Within rev-vdW-DF2, adsorbed Al(CH3)3 on Mo(110) (cyclopentadienyl precoverage 2.3 nm⁻²) (in-plane cell area 1.75 nm²) (remark: this method missed its lab check on clean surfaces; an adsorbed state may be short-lived; it may split as it lands) is found to have an E_ads (negative if bound) of -1.64 eV. the gas-phase reaction MoH2Cp2 + Si(OOH)(OSiH3)3 → MoH(OOSi(OSiH3)3)Cp2 + H2 (second reactant: a molecular model of a hydroperoxide; surface modeled: silica) was studied in PW6B95-D3(BJ)//ωB97X-D3(BJ) (remark: not checked against measurements), where its molar reaction enthalpy Δ_rH at T = 298 K equals -48.3 kJ mol⁻¹. Within r²SCAN with HSE06 band edges, an Au interstitial defect in tausonite (strontium titanate) (remark: a further charge may be stable; a lower state may be missing) is found to have a highest stable charge state of 3 e and a lowest stable charge state of 1 e. A Ga atom (bonded to 4 O at 1.79 to 1.89 Å) (the lower in coupling of 2 such) in amorphous Ga-Zn oxide (Ga:Zn = 5:1) (defect-free, quenched sample 8) was studied in r²SCAN with semicore states (remark: such values missed their lab check; a learned potential made the glass; the sign means little, as η is near 1), where its ⁷¹Ga quadrupole coupling C_Q (eQV_zz/h) equals -21.3 MHz. Within DFT-r2SCAN, Ga-site In adjacent to a F interstitial defect in hexagonal gallium nitride (charge -1, Cs symmetry, local vibrational mode: the highest of 7 found about its light atoms, mostly of atoms other than the defect's F) (remark: further local modes may be missing) is found to have a fractional contribution to the mode's kinetic energy from the larger contributor of 2 nitrogen atoms 2.32 Å from the defect's fluorine of 0.57, a squared amplitude of the normalised mass-weighted eigenvector on one N atom at a distance of 2.33 Å from the defect F of 0.25, a fraction of the mode's kinetic energy on an N atom 2.32 Å from the defect's F (smaller fraction of 2 such atoms) of 0.06 and a proportion of the vibrational mode's kinetic energy localised on the fluorine of the defect of 0.03. An O-site vacancy in monoclinic IGZO (space group #10) (Ga and Zn ordered in rows, charge +1, spin 1/2, on the O site with 3 In and 1 Zn at a mean 2.12 Å, about Cs symmetry, nucleus: Ga with 5 O at 1.86 to 2.13 Å, 3.59 Å from the atom with the most spin, mean of 2 alike) was studied in DFT-HSE06 (remark: this charge is never the stable one; the isotropic part lacks core polarization), where its A_iso(⁶⁹Ga) equals 50.3 MHz and its anisotropic part (A∥ − a_iso)/2 of the ⁶⁹Ga hyperfine interaction equals 1.39 MHz. An ordered alloy with tellurium at a site fraction x = 1/16 on the ruthenium sublattice of ruthenium (space group #194) (P-6m2 Ru15Te simulation cell, zero net charge) was studied in DFT-r2SCAN, where its average lattice parameter a referred to the host unit cell equals 2.725 Å and its c_avg (host-cell basis) equals 4.316 Å. antipolar orthorhombic (Pbca) Hf0.5Zr0.5O2 with N on 3.12% of the anion sites and F on 3.12% of the anion sites (stress-free, one quasi-random Hf16Zr16O60N2F2 cell) was studied in DFT-PBEsol (remark: not checked against measurements), where its shortest lattice parameter of the pseudocubic cell equals 5.016 Å, its middle pseudocubic lattice parameter equals 5.076 Å and its longest cell edge in the pseudocubic setting equals 5.233 Å.